Computed values

According to PBEsol, HfGeSiO₆ (space group No. 3) (remark: doubtful) has a hole effective mass m_h* harmonically averaged over directions of 2.571 m_0.
At the PBE+D3(BJ) level, Sn₄S₅Se₃ (space group No. 156) (+3% equibiaxial strain in (0001)) shows a hole effective mass m_h* harmonically averaged over directions of 0.749 m_0, a ΔE vs. the undeformed cell of 16.43 meV atom⁻¹ and an avg. in-plane stress (+ = tension) of 3.621 GPa.
According to PBE+D3(BJ), W3MoS2Se6 (space group P3m1) (-1.6% biaxial strain in the (0001) plane) (remark: doubtful) has a hole effective mass m_h* harmonically averaged over directions of 0.728 m_0.
In experiments on unstrained AlSb (F-43m), the hole mass is 0.4 m_e. According to optB88-vdW, wurtzite AlSb (+0.75% equibiaxial strain in (0001)) has a hole effective mass m_h* harmonically averaged over directions of 0.198 m_0, a ΔE vs. the undeformed cell of 1.188 meV atom⁻¹ and an avg. in-plane stress (+ = tension) of 0.839 GPa.
According to PBEsol, CdF₂ (space group No. 136) (+2.4% equibiaxial strain in (001)) (remark: doubtful) has a hole effective mass m_h* harmonically averaged over directions of 2.410 m_0.
According to GLLB-SC, TlAlH₄ (space group No. 140) ((001) biaxial strain, ε_∥ = +4.5%, ε_⊥ = 0) has a hole effective mass m_h* harmonically averaged over directions of 0.522 m_0.
At the PBEsol level, In₃GaAl₂N₆ (space group No. 156) (-2.4% equibiaxial strain in (112̄0)) shows a hole effective mass m_h* harmonically averaged over directions of 0.381 m_0, a ΔE vs. the undeformed cell of 14.26 meV atom⁻¹ and an avg. in-plane stress (+ = tension) of -7.109 GPa.
According to RPBE, NbVO₅ (space group No. 8) has a hole effective mass m_h* harmonically averaged over directions of 2.249 m_0.
At the PBEsol level, Sc₂InAl₂N₅ (space group No. 166) shows a hole effective mass m_h* harmonically averaged over directions of 0.613 m_0, a polycrystalline shear modulus in the Voigt-Reuss-Hill approximation of 148.6 GPa, a polycrystalline Young's modulus (Hill) of 364.1 GPa, an elastic stiffness constant C11 of 434.1 GPa and an elastic stiffness constant C12 of 128.3 GPa.
At the PBE level, LuVO₄ (space group No. 4) (remark: doubtful) shows a hole effective mass m_h* harmonically averaged over directions of 1.760 m_0.
At the GLLB-SC level, Zn₄TeSe₃ (space group No. 215) shows a hole effective mass m_h* harmonically averaged over directions of 0.246 m_0.
According to PBE, clinopyroxene MgGeO₃ (space group No. 15) has a hole effective mass m_h* harmonically averaged over directions of 2.162 m_0.